r²SCAN, from the optical spectrum run on KCuTe2 in P4/nmm, wavelength: 520, thickness: 10 finished: free-carrier plasma frequency ωp = 5.30 eV
r²SCAN, from the optical spectrum run on LuPtSi in Pnma finished: free-carrier plasma frequency ωp = 4.28 eV
PBE, from the optical spectrum run on ZrBr2 in P-3m1, wavelength: 633, thickness: 10 finished: free-carrier plasma frequency ωp = 2.95 eV
r²SCAN, from the optical spectrum run on TiRh₂ in Pnma, wavelength: 633, thickness: 10 finished: free-carrier plasma frequency ωp = 2.37 eV
r²SCAN, from the optical spectrum run on AlB2-type CrB₂ finished: free-carrier plasma frequency ωp = 4.21 eV
r²SCAN, from the optical spectrum run on Na₆Pd₂As in P6̄2m finished: free-carrier plasma frequency ωp = 4.29 eV
PBEsol, from the optical spectrum run on Mg₂PdZn in Fm3̄m, wavelength: 633, thickness: 10 finished: free-carrier plasma frequency ωp = 8.07 eV
r²SCAN, from the optical spectrum run on ScAl2 in P63/mmc finished: free-carrier plasma frequency ωp = 4.06 eV
r²SCAN, from the optical spectrum run on YCu₅Al₇ in Imm2 finished: free-carrier plasma frequency ωp = 4.72 eV
r²SCAN+rVV10, from the optical spectrum run on Na₈PdBi₇Sb₂ in P4/mmm finished: free-carrier plasma frequency ωp = 6.69 eV
r²SCAN+rVV10, from the optical spectrum run on half-Heusler MgCuBi finished: free-carrier plasma frequency ωp = 3.32 eV
r²SCAN, from the optical spectrum run on Lu₂Cd₃Sn₃ in Fmmm, wavelength: 633, thickness: 10 finished: free-carrier plasma frequency ωp = 5.49 eV
r²SCAN, from the optical spectrum run on BaPdAl in Pbcm finished: free-carrier plasma frequency ωp = 2.82 eV
r²SCAN, from the optical spectrum run on CaMgGa in Pnma finished: free-carrier plasma frequency ωp = 3.48 eV
r²SCAN, from the optical spectrum run on Ca₂Mg₃Al in P6₃/mmc finished: free-carrier plasma frequency ωp = 3.37 eV
r²SCAN+rVV10, from the optical spectrum run on Mg₂Ga₂N in P3̄m1, wavelength: 376, thickness: 10 finished: free-carrier plasma frequency ωp = 6.20 eV
r²SCAN, from the optical spectrum run on CaPtP in P6̄m2 finished: free-carrier plasma frequency ωp = 5.44 eV
r²SCAN, from the optical spectrum run on YPtAl in P6̄2m finished: free-carrier plasma frequency ωp = 3.69 eV
r²SCAN, from the optical spectrum run on TiW₃P₄ in Pm finished: free-carrier plasma frequency ωp = 3.06 eV
r²SCAN, from the optical spectrum run on CaHgGe in P63/mmc finished: free-carrier plasma frequency ωp = 1.76 eV
r²SCAN+rVV10, from the optical spectrum run on ZrTiNi₂H₆ in Amm2 finished: free-carrier plasma frequency ωp = 3.72 eV
r²SCAN+rVV10, from the optical spectrum run on HfZrAsBr₂ in P3m1 finished: free-carrier plasma frequency ωp = 3.86 eV
r²SCAN, from the optical spectrum run on kotulskite (PdTe) in P6₃/mmc, wavelength: 633, thickness: 10 finished: free-carrier plasma frequency ωp = 5.77 eV
r²SCAN, from the optical spectrum run on LiMgGa2 in I4/mmm finished: free-carrier plasma frequency ωp = 8.89 eV